Simulation summary

At the r2SCAN+rVV10 with HSE06 band edges level, interstitial H in Te2Se (space group P63mc) (remark: further charges may be stable) shows an E(+/−) - E_VBM of 0.78 eV and an E_CBM - E(+/−) of 0.02 eV.
At the HSE06 level, zinc on the sodium site in AgF4NaZn (space group Imma, #74) shows an E(+/0) - E_VBM of 3.58 eV and an E_CBM - E(+/0) of 0.20 eV.
At the HSE06 level, substitutional nitrogen on the selenium site in AuBaLaS2Se (space group Cmcm, #63) shows an E(0/−) - E_VBM of 0.54 eV and an E_CBM - E(0/−) of 1.90 eV.
At the HSE06 level, the oxygen vacancy in GaO5ScSr2 (space group Ima2, #46) (8c position, (x, y, z) = (0.01, 0.75, 0.25)) (remark: further charges may be stable) shows an E(2+/+) - E_VBM of 3.00 eV, an E_CBM - E(2+/+) of 1.51 eV, an E(+/0) - E_VBM of 4.04 eV and an E_CBM - E(+/0) of 0.46 eV.
According to HSE06, the copper interstitial in bixbyite diindium trioxide (space group Ia-3, #206) has an E(2+/+) - E_VBM of 1.46 eV, an E_CBM - E(2+/+) of 1.13 eV, an E(+/0) - E_VBM of 2.57 eV and an E_CBM - E(+/0) of 0.03 eV.
At the r2SCAN with HSE06 band edges level, the tungsten vacancy in wurtzite-derived N4WZn3 (remark: further charges may be stable) shows an E(4+/2+) - E_VBM of 0.41 eV, an E_CBM - E(4+/2+) of 3.43 eV, an E(2+/0) - E_VBM of 1.73 eV, an E_CBM - E(2+/0) of 2.12 eV, an E(0/−) - E_VBM of 2.65 eV and an E_CBM - E(0/−) of 1.19 eV.
At the HSE06 level, substitutional fluorine on the selenium site in ordered CdTe0.75Se0.25 (space group Pmm2, #25) (remark: further charges may be stable) shows an E(+/−) - E_VBM of 1.29 eV and an E_CBM - E(+/−) of 0.10 eV.
At the DD-RSH-CAM level, the oxygen vacancy in CsO8Se2Y (space group P-3m1, #164) (remark: further charges may be stable; The perfect crystal gains by a distortion that a defect or a carrier set off in another calculation, so it is probably unstable at 0 K, and these numbers are for the undistorted form) shows an E(+/0) - E_VBM of 2.98 eV and an E_CBM - E(+/0) of 6.53 eV.
At the HSE06 level, the copper–hafnium complex (Cu_i–Hf_Si) in low quartz (silicon(IV) oxide) shows an E(2+/+) - E_VBM of 1.42 eV and an E_CBM - E(2+/+) of 6.37 eV.
At the HSE06 level, the nitrogen vacancy in C6H4Ag2N2O5 (space group P21/c, #14) (crystallographic site 4e, x/a = 0.26, y/b = 0.2, z/c = 0.68) shows an E(0/−) - E_VBM of 0.66 eV and an E_CBM - E(0/−) of 2.24 eV.
According to r2SCAN with HSE06 band edges, interstitial N in BeGeN2 (space group Pna21) has an E(−/3−) - E_VBM of 4.79 eV and an E_CBM - E(−/3−) of 0.23 eV.
At the r2SCAN with HSE06 band edges level, thulium on the rubidium site in O2RbTm (space group R-3m, #166) (remark: further charges may be stable; 4f levels left out) shows an E(2+/+) - E_VBM of 4.25 eV and an E_CBM - E(2+/+) of 0.91 eV.